[r2SCAN] W₂N in #141, iron incorporated on the tungsten sublattice: Bader charge of Fe = 0.43 e, magnetic moment of Fe = 2.78 μB, relaxation volume = 0.7 Å³, shortest Fe-N distance = 2.14 Å, shortest Fe-W distance = 2.60 Å